{"formula": "F-43m AlSb containing 2.7×10²⁰ cm⁻³ of Mg_Al defects (1.56% of Al sites)", "case": "periodic neutral dopants, pristine r2SCAN+rVV10 cell", "xc": "r2SCAN", "remark": "the same calculation in HSE06 missed its lab check", "change in m_opt with SOC relative to without SOC (undoped host, RBA, matched hole density) [%]": 19}
{"formula": "single Pd atom adsorbed on clean TaC(100)", "xc": "transition-state theory on rev-vdW-DF2 with r²SCAN+rVV10's prefactor", "remark": "the same calculation in r2SCAN+rVV10 missed its lab check on barriers", "rate constant k_hop(25 °C) per path, easiest direction [s⁻¹]": 420000, "rate constant k_hop(100 °C) per path, easiest direction [s⁻¹]": 6.7e+06, "rate constant k_hop(250 °C) per path, easiest direction [s⁻¹]": 1.6e+08, "rate constant k_hop(400 °C) per path, easiest direction [s⁻¹]": 9.3e+08}
{"formula": "Ir(111), with a quarter layer of O in fcc hollows (2×2)", "case": "C atom (in C4CrO4; bonded to O and Cr; one of 3 alike) of reacted Cr(CO)6 (split into C4CrO4 (on Ir), CO2 (with O from the slab, with no bond to the surface) and CO (on Ir)), coverage 0.98 per nm²", "xc": "r²SCAN ΔSCF on r²SCAN+rVV10 geometries", "remark": "its lab check passed, but had no case like this; other products may be lower", "C 1s binding energy (referenced to the Fermi level, calibrated to one measured line) [eV]": 285.67}
{"formula": "GeH(SiH3)(OH)-SiH3 + HF2⁻ + NH4⁺ reaction (aqueous, Ge-Si cleavage, SiGe cluster model)", "case": "adduct-free direct pathway, 1 M etchant as a preformed complex, 3 added explicit waters", "xc": "r²SCAN-D4/SMD//B3LYP-D4", "remark": "this method missed its lab check", "Gibbs energy change ΔG for forming the prereaction complex from the separated reactants at 25 °C [kJ/mol]": 20.9, "Gibbs free energy of the transition state (Ge–F formation, Ge–Si cleavage, 2 H transfers) relative to the separated reactants at 25 °C [kJ/mol]": 133.4, "ΔG_PC relative to isolated reactants (T = 25 °C) [kJ/mol]": -8.4}
{"formula": "tungsten carbide WC", "sg": "No. 187", "case": "suspended (0001)-oriented film, 0.71 nm in thickness,, 5 atomic layers thick, W-terminated top and bottom, top side covered with 6.8 ordered H adatoms per nm², current in the [11-20] direction at 300 K", "xc": "PBEsol on rescaled r²SCAN geometries", "remark": "not checked against measurements", "ballistic Landauer conductance per width [G₀/nm]": 6.33, "conductance per unit cross-section in the ballistic limit [×10¹⁵ S/m²]": 0.694, "specific ballistic conductance (G/A) divided by its bulk value": 2.29, "(σ/τ)/(σ/τ)_bulk at equal constant τ": 1.78, "ballistic conductance normalised by that of the bare film for the same transport direction": 1.10}
{"formula": "surface reaction Al(CH3)3Cl* → Al(CH3)3* + Cl* over θ-CuAl2(101) (Al/Cu termination)", "xc": "optB88-vdW//rev-vdW-DF2", "remark": "this method puts whole depositions too far uphill", "reaction energy with each species adsorbed separately [eV]": -0.24}
{"formula": "(101) surface of α-cristobalite SiO2 with 4.9 Q³ silanols/nm²", "case": "band of the O-H stretch of weakly hydrogen-bonded OH bonded to Si (the lower in wavenumber of 2 such; 4 modes per cell) at the reacting site after the step O-MoOCl3* + NH3 → O-MoOCl2(NH2)* + HCl (earlier: MoOCl4 binds at O-H and loses Cl as HCl), in-plane cell area of 1.6 nm²", "xc": "r²SCAN+rVV10", "remark": "the product may have lower forms", "avg. bond length (stretching bonds) [Å]": 0.968, "interatomic force constant along the bond axis, from the Cartesian Hessian [eV/Å²]": 47.1, "hydrogen-bond H···acceptor distance (Cl or O acceptor) [Å]": 2.35}
{"formula": "Si(100)-(2×1):H,NH2 (one of each per dimer, NH2 at the same end of every dimer in a row)", "case": "band of the wag of NH2 bonded to Si (4 modes per cell), in-plane cell area of 1.2 nm²", "xc": "PBEsol", "remark": "not checked against measurements; rough, from few k-points", "IR band intensity per simulation cell (sum over both field directions parallel to the surface) [km/mol]": 910}